With DFT (r2SCAN), we obtain for AgPbIrF₆ (P312) an energy of formation of -1.78 eV/atom.